DFT results

When an O atom (bonded to 2 Ga and 1 Zn; 3.16 Å from the defect) at an O vacancy (charge +2; the missing O was bonded to 1 In, 1 Ga and 1 Zn; nearest metals Ga at 2.3 Å, Zn at 2.4 Å, In at 2.5 Å, Ga at 2.7 Å and Zn at 3.2 Å) in amorphous indium gallium zinc oxide with an atomic ratio of In:Ga:Zn = 1:3:6 is calculated with DFT (r2SCAN) (remark: not checked against measurements; a learned potential made the glass; without the cell's charged background, about 0.2 eV higher per unit of positive charge; with the core hole its sign may differ), the initial-state contribution to the O 1s binding energy shift from the average over O atoms in the defect-free film is 0.05 eV and the initial-state O 1s core-level binding energy shift relative to the same atom in the defect-free structure is -0.02 eV.
We ran r2SCAN+rVV10 on tetragonal (P42/nmc) Hf0.5Zr0.5O2 with Si on 6.25% of the cation sites (clamped to the polar phase's (001) plane at +2% biaxial strain, in its own lowest orientation, one quasi-random Hf15Zr15Si2O64 cell) (remark: not checked against measurements; the tetragonal cell is distorted, and is tetragonal only on average) and found that its pseudocubic lattice parameter, shortest axis is 4.995 Å, its intermediate pseudocubic lattice constant is 5.123 Å and its largest pseudocubic lattice parameter is 5.400 Å.
We ran PBE0-D3(BJ)/SMD//B3LYP-D4 on the Si–N bond-breaking reaction of Si(OH)3-NHSiH3 (a cluster representing silicon nitride) with F⁻ and NH4⁺ in water (microsolvated by 3 additional H2O, c(preassociated etchant) = 1 mol/L, associative path) (remark: this method missed its lab check; ωB97M-V's Si-N barriers are far below those from measured etch rates) and found that its Gibbs energy of activation at 25 °C taken as the largest increase from the reactants or any preceding minimum is 43.0 kJ/mol and its log10 of the pseudo-first-order Eyring rate constant per bond in s⁻¹ at 25 °C and 1 mol/L preassociated etchant is 5.3.
We ran LAK on r2SCAN+rVV10 geometries on 2H-WSe2 (P63/mmc) with a substitutional P_Se density of 5.0×10²⁰ cm⁻³ (1.56% of the Se sublattice) (bulk layered structure, periodically repeated neutral impurities, r2SCAN+rVV10 lattice of the pure host, spin-orbit coupling not included) (remark: the same calculation in HSE06 missed its lab check) and found that its computed shift in band-gap energy when the undoped host is given as many holes, balanced by a uniform negative background charge is 0.001 eV.
When C on O's site next to C on O's site in monoclinic ZrO2 (P21/c) (charge +2, at a 3-fold site of O, C1 symmetry, local vibrational mode: the only one, mainly a stretch of C-C) is calculated with PBEsol at r2SCAN's lattice (remark: its lab check passed, but had no case like this; the structure may be metastable in r2SCAN), the wave number within the harmonic approximation is 1852 cm^-1.
When the reaction O-H* + Sn(NMe2)4 → O-Sn(NMe2)3* + HNMe2 (first ligand exchange) on hydroxylated bixbyite In2O3(111), with 3.4 bridging OH per nm² (1.78 nm² cell) is calculated with r2SCAN+rVV10 (remark: this method missed its lab check on barriers; a barrierless path may exist), the activation energy with respect to the adsorbed reactant is 0.21 eV, the transition state energy with respect to the isolated reactants is -1.83 eV, the reverse barrier height with respect to the products in their adsorbed state is 0.63 eV and the Ea,overall incl. desorption (largest energy increase from any state to a later one) is 0.39 eV.
When a Si atom (bonded to 1 O at 1.64 Å and 3 Si at 2.33 to 2.44 Å; 0.6 Å into the Si from the Si/SiO2 interface at the channel's lower face) in a stack of Hf0.5Zr0.5O2-on-SiO2 dielectric stack on the (001) surface of silicon is calculated with PBEsol ΔSCF on HSE06 geometries (remark: atoms' shifts narrowly missed their lab check; one small model of the interface; the frozen core made Si's shifts 12% too large in test molecules), the ΔEB(Si 2p) referenced to the average line position inside the silicon is 0.89 eV, the initial-state (IS) term of the Si 2p core-level shift (CLS) with the mean line inside the Si taken as zero is 0.54 eV and the final-state term of ΔEB(Si 2p) relative to the mean line in the Si interior is 0.35 eV.
When LuSi (Cmcm, #63) is calculated with DFT (PBEsol) (remark: not checked against measurements), the ρλ along the a axis at constant λ is 44.0 ×10⁻¹⁶ Ω m², the resistivity–mean free path product for transport along b, constant-λ approximation is 29.5 ×10⁻¹⁶ Ω m², the ρλ along the c axis at constant λ is 7.31 ×10⁻¹⁶ Ω m² and the directionally averaged resistivity–mean free path product, constant-λ approximation is 15.5 ×10⁻¹⁶ Ω m².
When Nb_Hf in baddeleyite-type HfO2 (spin state with total moment 1 μB for defect charge 0 and 2 μB for defect charge -1) is calculated with DFT (r2SCAN) (remark: such energies were too low in their lab check), the Eem for electron capture at q = 0 (vertical, if radiative) is 0.06 eV and the vertical optical ionization energy, electron to the conduction band, initial charge state -1 is 1.66 eV.
When Zr_Ga in wurtzite GaN (P63mc, #186) (defects of charge +1 at 1×10²⁰ cm⁻³, no scattering by free electrons or holes, mean over crystal directions) is calculated with HSE06 (partly with r2SCAN force constants) + T-matrix and Boltzmann transport (remark: the same calculation in r2SCAN missed its lab check on dopants that give free carriers; from a small supercell, whose images affect the defect strongly), the κL (300 K, defect mass perturbation only) is 210 W m-1 K-1.
When the reaction Ru(Me-amd)2(CO)2* + H* → Ru(Me-amd)(CO)2* + HMe-amd* on Ru(10-15) (HMe-amd: N,N'-dimethylacetamidine, Me-amd: N,N'-dimethylacetamidinate) is calculated with r2SCAN+rVV10//rev-vdW-DF2 (remark: this method puts whole depositions too far uphill), the reaction energy E_rxn, non-interacting separate adsorbates is -1.14 eV.
When the MoSi2(110)/w-AlN(0001)/MoSi2(110) heterostructure under short-circuit boundary conditions (8 cation planes thick, tetragonal MoSi2 strained to fit the film, abrupt single-domain model, polarized from bottom to top, with one N moved from the film's outermost layer into the electrode at the bottom interface, one per 75 Å², neutral cell, planes counted from the interface that the polarization points away from) is calculated with r2SCAN+rVV10 (remark: not checked against measurements; an electrode reconstructed), the mean cation Bader charge q_Bader in cation plane 7 is 2.40 e and the mean cation Bader charge q_Bader in cation plane 8 is 2.25 e.
When the O_C-B_C complex in 4H-SiC (4H polytype, -1 charge state, C1 symmetry) is calculated with RPBE at r2SCAN's lattice, the interatomic distance d_O–Si from the defect O, averaged over 2 adjacent Si atoms is 1.683 Å and the interatomic distance d_B–Si from the defect B, averaged over 4 adjacent Si atoms is 1.952 Å.
We ran HSE06 on r2SCAN geometries on an In atom (with a share of the trapped electrons; neighbours O at 2.09, 2.20, 2.37 and 2.59 Å; nearest metal Ga at 2.75 Å; 2.71 Å from the defect) at interstitial H (charge -1; as a hydroxyl; nearest metals Zn at 2.2 Å, In at 2.6 Å, Ga at 2.6 Å, In at 2.7 Å and In at 2.8 Å) in amorphous InGaZnO4 generated with a cooling rate of 3 K/ps (remark: such values missed their lab check, which had only other elements; a learned potential made the glass; metals trap two of the electrons, and in HSE06 such forms are almost never as stable as charge +1; includes a lasting rearrangement of the glass) and found that its indium-115 quadrupolar coupling C_Q is -449 MHz and its η (EFG) is 0.75.
We ran DFT (PBEsol) on Hf0.5Zr0.5O2:(Gd,Nb) in the polar Pca2₁ phase, on 12.5% and 12.5% of cation sites respectively (zero external stress, random alloy modelled by one Hf12Zr12Gd4Nb4O64 SQS) (remark: not checked against measurements; uncertain, as one strain is very soft) and found that its BH is 189 GPa and its polycrystalline shear modulus in the Hill approximation is 96 GPa.
We ran r2SCAN+rVV10 on polar orthorhombic (space group No. 29) HfO2 co-substituted with La (6.25% of cation sites) and Al (6.25% of cation sites) plus compensating O-site vacancies (3.12% of O sites) (stress-free boundary conditions, one quasirandom Hf28La2Al2O62 simulation cell, whole-cell polarization switching that swaps polar and spacer layers) (remark: this method missed its lab check; the polar phase is strongly distorted; includes an atom's hop to another site; real films switch at far lower fields) and found that its Ec,int from the path's maximum slope, forward direction is 8.5 MV/cm and its Ec (intrinsic, max. path slope, backward) is 7.1 MV/cm.
We ran harmonic transition-state theory on optB88-vdW//rev-vdW-DF2 on SiCl2CH3* dissociation to SiClCH3* + Cl* at the (110) surface of tungsten (remark: the same calculation in rev-vdW-DF2 missed its lab check on barriers; further bonds break past the saddle) and found that its log10(kf/s⁻¹) at 200 °C is 12.3, its log10(kf/s⁻¹) at 300 °C is 12.4, its log10(kf/s⁻¹) at 400 °C is 12.5 and its log10 of the reverse rate coefficient in s⁻¹ per surface site at 300 °C, for unit coverages of the reacting species is 9.5.
When a regular Si-Si bond with added S near the interface of nitrided SiO2 on Si(001) (1.2 Å from interface 1 on the Si side) is calculated with DFT (r2SCAN) (remark: one site in one model; shallow levels aren't counted), the charge state stable for all Fermi levels in the Si band gap is 0.00 e.
We ran r2SCAN+rVV10 on the band of the O-H stretch of OH bonded to Si (2 modes per cell) at the reacting site before the step O-H* + SiCl4 → O-SiCl3* + HCl on OH-terminated amorphous SiO2 (4.1 OH nm⁻²) (cell area 1.5 nm²) (remark: such values missed their lab check in r2SCAN+rVV10; one small patch, and a learned potential made the glass) and found that its harmonic frequency ω of the band's lowest-frequency mode is 3831 cm^-1, its highest harmonic frequency in the band is 3861 cm^-1, its harmonic wavenumber for polarization perpendicular to the surface is 3859 cm^-1 and its harmonic vibrational frequency (E ∥ surface) is 3835 cm^-1.
We ran ωB97M-V//ωB97X-D3(BJ) on gaseous BH3(AsH3) (name: (arsine)trihydridoboron) and found that its energy of the relaxed cation relative to the cation at the neutral geometry is -1.53 eV.
We ran DFT (r2SCAN) on a Zn atom (bonded to 4 O; 2.36 Å from the defect) at interstitial H (charge -1; as a hydroxyl; nearest metals Zn at 2.4 Å, Zn at 2.4 Å, In at 2.6 Å, In at 2.7 Å and In at 2.9 Å) in amorphous indium gallium zinc oxide with an atomic ratio of In:Ga:Zn = 3:1:2 (remark: such values missed their lab check; a learned potential made the glass; the structure isn't a minimum in HSE06; it may ionize in a larger cell; metals trap two of the electrons, and in HSE06 such forms are almost never as stable as charge +1; includes a lasting rearrangement of the glass) and found that its ⁶⁷Zn quadrupole coupling C_Q (eQV_zz/h) is -15.8 MHz and its η (EFG) is 0.08.
When the initial uptake of GaCl3 after the inhibitor aniline (100 Pa; a full layer wherever it stays) on bare Mo(110) vs. a-SiO2 (4.1 OH/nm²) (p_precursor = 10 Pa) is calculated with transition-state theory on r2SCAN+rVV10 (no better than guessing on published processes) (remark: this method missed its lab check on sticking probabilities; first steps on ideal surfaces, not a film's selectivity; one patch of a glass that a learned potential made; the slab has a lower form; this approach missed its lab check on selectivity; uptake on Mo(110) is rough), the decadic logarithm of the uptake rate ratio r(Mo(110))/r(SiO2) at 150 °C is 0.0.
When 2H-WS2 (P63/mmc) with a substitutional N_S density of 7.7×10²⁰ cm⁻³ (2.08% of the S sublattice) (bulk layered structure, periodically repeated neutral impurities, r2SCAN+rVV10 lattice of the pure host, spin-orbit coupling not included) is calculated with TASK on r2SCAN+rVV10 geometries (remark: not checked against measurements), the hole Fermi energy (Ev − EF) with the acceptors replaced by host atoms and their holes compensated by jellium is 0.440 eV.
We ran HISS on interstitial H near the interface of HfO2/SiO2 on Si(001) (0.2 Å into the amorphous SiO2 from interface 1, the upper (001) face of Si against SiO2, bonded to 2 Si at charge +1, bonded to 1 Si at charge -1) (remark: one site in one model; its depth differs with its charge; the same calculation in HSE06 missed its lab check) and found that its +1/-1 CTL with respect to the VBM of Si is 0.96 eV.
We ran r2SCAN + Boltzmann transport with a constant mean free path on TlCu6S4 (I4/mmm) (r2SCAN structure) (remark: this method missed its lab check; so anisotropic that a polycrystal's value can lie far from the mean) and found that its ordinary Hall coefficient R0 at 295 K in a weak field parallel to a (negative for electron-like carriers) is 6.18 ×10⁻¹⁰ m³/C, its low-field ordinary Hall coeff. (295 K, B ∥ c, n-type negative) is 9.94 ×10⁻¹⁰ m³/C and its ordinary Hall effect (OHE) coefficient averaged over orientations at 295 K (weak field, negative for electrons) is 7.43 ×10⁻¹⁰ m³/C.
When the gas-phase dipolar dissociation e⁻ + IrH(CO)2 → IrH(CO)⁻ + CO⁺ + e⁻ is calculated with r2SCAN-D4//ωB97X-D3(BJ) (remark: not checked against measurements; includes a large, rough spin-orbit shift), the thermochemical threshold Eth(0 K) is 14.19 eV.
We ran r2SCAN with HSE06 band edges on W_Y in YAl3N4 (Cm, #8) (alloy with an ordered atomic arrangement) (remark: an unsure finite-size correction; such peaks were too low in GaN) and found that its luminescence peak if a centre of charge +3 captures an electron radiatively is 1.38 eV.
We ran rev-vdW-DF2 on the splitting of surface-bound SiH2Cl2 into surface-bound SiH2Cl and Cl on the Ni/Si-terminated (111) face of NiSi already carrying 2.6 adsorbed silicon atoms per square nanometer (surface cell area 1.16 nm²) (remark: this method missed its lab check on clean surfaces' barriers) and found that its reaction barrier measured from the adsorbed reactant is 0.92 eV, its reverse Ea relative to isolated adsorbed products is 1.63 eV and its ETS − E(gas-phase reactant) is 0.53 eV.
We ran DFT (r2SCAN) on an In atom (bonded to 5 O at 2.04 to 2.26 Å) in amorphous indium gallium zinc oxide with an atomic ratio of In:Ga:Zn = 2:1:2 (quenched sample no. 3, free of defects) (remark: such values missed their lab check, which had only other elements; a learned potential made the glass) and found that its indium-115 quadrupolar coupling C_Q is 301 MHz and its η (EFG) is 0.73.
We ran harmonic transition-state theory on RPBE//rev-vdW-DF2 on the reaction Co(cyclo[CCHCHCHCH])(CO)2* → Co(CO)2* + cyclo[CCHCHCHCH]* on Al/Co-terminated CoAl(110) (remark: no saddle, and the path may rise further) and found that its log10(kf/s⁻¹) at 200 °C is 1.4, its log10(kf/s⁻¹) at 300 °C is 3.6, its log10(kf/s⁻¹) at 400 °C is 5.1 and its log10 of the reverse rate coefficient in s⁻¹ per surface site at 300 °C, for unit coverages of the reacting species is 7.5.
We ran DFT (r2SCAN) on MoTe2 (P21/m, #11) (r2SCAN-relaxed structure, b < a < c) (remark: without dispersion, so weakly bound layers or chains may lie too far apart) and found that its product of bulk resistivity and electron mean free path ρ0λ (constant λ, conductivity averaged over directions) is 142 ×10⁻¹⁶ Ω m².
When the gas-phase dissociative ionization e⁻ + RhCp(CO)2 → RhCp(CO) + CO⁺ + 2 e⁻ is calculated with r2SCAN-D4//ωB97X-D3(BJ) (remark: not checked against measurements; a ground state's spin is unsure), the thermochemical threshold Eth(0 K) is 16.45 eV.